Calculations on the bond scission of adsorbed CH3C(CH2)OH that gives CH3C(CH)OH* and H* on ruthenium (0001) with optB88-vdW//rev-vdW-DF2 (remark: the same calculation in rev-vdW-DF2 missed its lab check) yield an activation barrier from the adsorbed reactant of 0.29 eV and an energy of the transition state relative to the gas-phase reactant of -1.16 eV.
Calculations on the bond scission of adsorbed CH3NC(CH3)NCH that gives CH3NC(CH3)NC* and H* on copper (111) with RPBE//rev-vdW-DF2 yield an activation barrier from the adsorbed reactant of 0.80 eV.
Calculations on the reaction Si3H8* → SiH3SiHSiH3* + H* on Si-terminated CoSi2(111) precovered with 6.3 CH2CHCH2 per nm² (1.12 nm² cell) with rev-vdW-DF2 (remark: this method missed its lab check on clean surfaces' barriers; the surface itself rearranges; the search may have missed a lower arrangement of the layer; the barrier may be too low, as DFT didn't follow the whole path) yield an activation barrier from the adsorbed reactant of 2.13 eV and an energy of the transition state relative to the gas-phase reactant of 1.67 eV.
Calculations on acac ligand detachment from Rh(acac)3* to give Rh(acac)2* + acac* on Rh(111) with H preadsorbed at 5.1 × 10¹⁴ atoms/cm² (1.57 nm² cell, acac: acetylacetonate) with rev-vdW-DF2 (remark: this method missed its lab check on clean surfaces' barriers; DFT didn't follow the whole path) yield an activation barrier from the adsorbed reactant of 0.99 eV.